Cu solute at the (11-23)[1-100] STGB in hcp Ru, solute concentration per unit boundary area: 1.21 nm⁻² by DFT-PBEsol (remark: the same calculation in r2SCAN missed its lab check) => segregation energy at the most favorable segregation site, referenced to the lowest-energy bulk Ru site (negative means segregation is favorable) -0.67 eV